Simulation summary

## Ge(100)-(2×1) with one SH and one H on each dimer, all SH on the same side of the dimer row, etch step (*Ge)2(*GeH)Ge(SH) + H2O(g) → (*Ge)2Ge(OH)(SH) + *GeH2 (H2O breaking the Ge-Ge dimer bond), at a site where one Ge atom starts bonded to S at 2.26, Ge at 2.45, Ge at 2.46, Ge at 2.50 Å, 1.28 nm² cell
HSE06-D3(BJ)//r2SCAN+rVV10 results
remark: not checked against measurements
reactant adsorption energy before reaction (negative means binding): -0.38 eV
reaction energy from the separated reactants to the product: 0.07 eV

## amorphous SiO₂ with 1.4 free OH per nm², ligand transfer O* + WOF4 → O-WOF3* + F*, which hands F to a top Si atom (originally bonded to 4 O), 1.45 nm² cell
r2SCAN+rVV10 results
remark: not checked against measurements; one patch of a glass that a learned potential made; the site is in a strained three-membered ring; the surface is metastable, as it has a lower form
reactant adsorption energy before reaction (negative means binding): -1.11 eV
reaction energy from the separated reactants to the product: -2.11 eV
reaction energy ΔE = E(product) − E(separated reactants), most favorable site found: -2.25 eV

## β-Si₃N₄(0001) with 6.0 × 10¹⁴ NH₂/cm² and 6.0 × 10¹⁴ NH/cm², etch step (*N)2SnF2 + HCl(g) → (*N)SnClF2 + *NH (HCl breaking the Sn-N back bond; once the site has reacted with 1 HF; Sn in place of the reacting Si atom; the site also has a dative bond to *NH2), 1.50 nm² cell
RPBE//r2SCAN+rVV10 results
remark: not checked against measurements; a proton is already shared or passed in the adsorbed state
E_ads of the reactant (negative if bound): -0.50 eV

## OH/H-terminated Si(100)-(2×1) (one of each per dimer, all OH on the same side of the dimer row), reaction O-H* + AlMe2(OiPr) → O-AlMe(OiPr)* + CH4 (first ligand exchange), 1.18 nm² cell
r2SCAN+rVV10 results
remark: not checked against measurements
E_ads before reaction (negative = bound): -1.76 eV
ΔE_rxn (separated reactants → separated products): -2.19 eV
energy of reaction ΔE_r at the most favourable site studied (reactants and products both separated): -2.65 eV
reaction energy from isolated reactants to adsorbed products (before desorption): -2.40 eV
desorption energy E_des of the gaseous product: 0.21 eV